{"compound": "Ni₂TaLiSb₂", "space_group": "R3m", "method": "r2SCAN meta-GGA", "total magnetic moment per atom [μB per atom]": 0.00}
{"compound": "TaYCa₂O₆", "space_group": "R3", "method": "r2SCAN meta-GGA", "total magnetic moment per atom [μB per atom]": 0.00}
{"compound": "NH4FeCl3", "space_group": "Cm", "method": "r2SCAN+rVV10", "total magnetic moment per atom [μB per atom]": 0.44}
{"compound": "MgBaAsH", "space_group": "P6₃mc", "method": "r2SCAN meta-GGA", "total magnetic moment per atom [μB per atom]": 0.00}